Ba2FeRuO6 (space group Fm-3m), u: 4.8, double counting: following, kelvin: 600 by PBEsol+DMFT at 600 K with U = 4.8 eV, paramagnetic => DMFT-calculated electronic gap of the paramagnet 0.8 eV, largest long-lived local moment along one axis in paramagnetic DMFT 4.5 Bohr magnetons, largest equal-time local moment ⟨m_z²⟩^(1/2) from dynamical mean-field theory (DMFT) 4.59 Bohr magnetons